| formula | symmetry | system | method | remark | result |
|---|---|---|---|---|---|
| orthorhombic Zn6Pd3Nb2Zr | Imm2 | - | HISS | - | computed Eg 0.00 eV |
| rhombohedral GaTi2C | R-3m | - | PBEsol | - | C13 68.98 GPa; C33 273.1 GPa; C44 87.12 GPa; directionally averaged bare plasma frequency 3.900 eV; intraband plasma energy for polarisation parallel to the basal plane 4.428 eV; Drude plasma frequency for light polarized along c 2.534 eV |
| Nb2Mn3Ge | R-3m | - | r2SCAN+rVV10 | - | volume per atom 14.0 Å^3/atom |
| tetragonal AlPd2Hf | P4/mmm | - | PBEsol | - | crystal density 11.13 g/cm³; average nearest-neighbour interatomic distance 2.677 Å; lattice parameter along the a axis 2.980 Å; unit-cell parameter c 7.023 Å; shortest Pd nearest-neighbor distance 2.606 Å |
| monoclinic ordered Mg0.5Zn0.5S0.75Se0.25 | Pm | uniaxial strain ∥ [010]: -0.8% | r2SCAN-L | - | energy difference ΔE with respect to the unstrained lattice 0.462 meV/atom; uniaxial stress (tension positive) -0.541 GPa |
| tetragonal GaRh2CaSi | I4mm | at a pressure of 5 GPa | r2SCAN | - | lattice parameter along the a axis 4.103 Å; unit-cell parameter c 9.911 Å; crystal density 6.840 g/cm³; average nearest-neighbour interatomic distance 2.513 Å; shortest Rh–neighbor distance in the first coordination shell 2.323 Å; distance from Rh to its farthest first-shell neighbor 2.453 Å |
| monoclinic Sn2AgCuSc2S6 | Cm | uniaxial [100] strain of +2%, laterally clamped | HSE06 | - | computed smallest direct gap 2.246 eV |
| orthorhombic GaLiSeS | I2_12_12_1 | biaxial ε∥ = -1.5%, (001) plane | r2SCAN | doubtful: two programs disagree under PBEsol | shortest S–neighbor distance in the first coordination shell 2.294 Å |
| GaAl2As2Bi | I-4m2 | on the lattice of GaAl2As2Sb | r2SCAN | - | computed Eg 0.89 eV |
| tetragonal MgKRbGeO4 | I-4 | - | optPBE-vdW | - | ΔHf -2.21 eV atom⁻¹ |
| trigonal ordered W0.5Mo0.5Se1.25Te0.75 | P3m1 | - | optB88-vdW | - | me* 0.79 m_0 |
| ferroelectric LiNbO3 | R3c | -1% biaxial strain in the (11-20) plane | N12 | - | energy difference ΔE with respect to the unstrained lattice 1.979 meV/atom; mean biaxial stress (tension positive) -2.555 GPa |